Simulation summary

* amorphous Sn69In11Zn11Si9 oxide: r2SCAN (remark: a learned potential made the glass) DC dielectric constant 14.6
* melt-quenched amorphous Sb0.43Se0.57: r2SCAN+rVV10 (remark: a learned potential made the glass) volumetric mass density 5.302 g/cc, Young's modulus E 20.6 GPa, CN_avg 2.60, average bond length d_avg 2.669 Å, formation energy -0.176 eV/atom
* amorphous Ge50Sn15Sb5Te30: r2SCAN with HSE06's shift (remark: a learned potential made the glass) n at 1550 nm 5.147
* melt-quenched amorphous Ge0.33Si0.17Te0.5: r2SCAN+rVV10 (remark: a learned potential made the glass) volumetric mass density 4.893 g/cc, Young's modulus E 27.9 GPa, CN_avg 3.00, average bond length d_avg 2.592 Å, formation energy 0.0653 eV/atom
* amorphous Ge49Sb7Se31S13: r2SCAN (remark: a learned potential made the glass) DC dielectric constant 19.4
* melt-quenched amorphous Al0.58Hf0.31Ti0.11O1.71: r2SCAN+rVV10 (remark: a learned potential made the glass) volumetric mass density 5.613 g/cc, Young's modulus E 151 GPa, average number of nearest neighbors per cation 5.27, average bond length d_avg 1.939 Å, formation energy -3.39 eV/atom
* melt-quenched amorphous Y0.38Si0.32Al0.3O1.66: r2SCAN (remark: a learned potential made the glass) DC dielectric constant 10.7
* amorphous La46Ta45Hf9 oxide: r2SCAN (remark: a learned potential made the glass) DC dielectric constant 20.7